First-principles data

## amorphous SiO2 with 1.4 free OH groups per square nanometre, reaction Si(OCH3)* + CH3OH(g) → Si(OCH3)2* + H* (on O) at a top Si atom (originally bonded to 4 O), 1.45 nm² surface cell
rev-vdW-DF2//r2SCAN+rVV10 results
remark: not checked against measurements; a state may be metastable; another Si also takes a fifth neighbour, which the equation doesn't show; one patch of a glass that a learned potential made; the site is in a strained three-membered ring; the surface is metastable, as it has a lower form
reaction energy of the ligand's uptake: -0.96 eV

## monoclinic hafnium dioxide, V_O–N_O, 4-fold Hf-coordinated O site (mean distance 2.20 Å) and 3-fold Hf-coordinated O site (mean distance 2.08 Å), total magnetic moment 1 μB for q = 0 and 0 μB for q = -1, metastable configuration for q = -1
DD-r2SCAN results
generalized coordinate change ΔQ, charge states 0/-1: 3.25 amu^½ Å
ΔR_max between charge states 0 and -1: 0.16 angstrom